Computed values

Calculations on Na₂ZnSnSe₄ in I4̄2m (I4̄2m atomic arrangement with 33% mixed pairs) with HSE yield a volume of 23.9 Å^3/atom.